First-principles data

crystal  space group  system  theory  remark  result
O6 Sn2 Ti1 Zr1  #38  -  SevenNet-l3i5 (machine-learned potential)  -  volume per atom 14.6 Å³ per atom
La1 Li3 P1 Sb1  #156  -  HSE06 hybrid DFT  -  calculated E$_{gap}$ 0.58 eV
K1 La1 O6 Ti2  #38  -  HSEsol  -  calculated E$_{gap}$ 3.48 eV
TiV2NbO8  Cmm2  -  PET-OMat-S (machine-learned potential)  -  frequency of the lowest Γ-point optical mode (negative values denote imaginary frequencies) -85.33 1/cm
ordered In$_{0.5}$Sc$_{0.5}$N  #156  biaxially strained by +2% in the (0001) plane, cell otherwise fixed  GGA-PBEsol  doubtful  hole effective mass (harmonic mean over directions) 1.408 m0
As2 B3 Ga1 N2  #160  -  PET-OMat-S (machine-learned potential)  -  frequency of the lowest Γ-point optical mode (negative values denote imaginary frequencies) 104.1 1/cm
Suzuki-type Li$_6$MgCl$_8$  #225  -  MACE-MPA-0 (machine-learned potential)  without LO-TO splitting  highest Γ-point phonon frequency 383 1/cm
Ba4 O10 Ti3  #64  -  GGA-PBE  -  calculated E$_{gap}$ 1.91 eV
C3 Nb1 Si2  #119  -1% [001] uniaxial strain  GGA-PBEsol  -  volume per atom 11.5 Å³ per atom
Cd2 Mg1 Se3  #156  -  GGA-PBEsol  -  B$_0$ 51 GPa
Ga1 In1 P1 Sb1  #160  -  r2SCAN meta-GGA  -  volume per atom 27.2 Å³ per atom
As1 In3 P2  #25  -  GGA-PBEsol  -  calculated E$_g$^dir 0.195 eV